Calculated properties

When Na3Si3N5 (P-1) is calculated with r²SCAN + SOC, the valence-band spin splitting Δv is 0.00 meV, the valence-band spin-splitting constant is 0.00 eV Å, the SOC-induced conduction-band spin splitting is 0.00 meV and the spin-splitting parameter α of the conduction band is 0.00 eV Å. When B36CSc2Si9 (Cm, monoclinic) is calculated with r²SCAN + SOC, the valence-band spin splitting Δv is 0.00 meV and the SOC-induced conduction-band spin splitting is 0.00 meV.